First-principles data

crystal & functional & work of separation per unit area [J m⁻²] & shortest interatomic distance across the interface [angstrom] & junction contact potential [eV] \\
\hline
Fm-3m Pt(111) on Fm-3m Co(111) & r2SCAN+rVV10 & 4.67 & 2.39 & 0.565 \\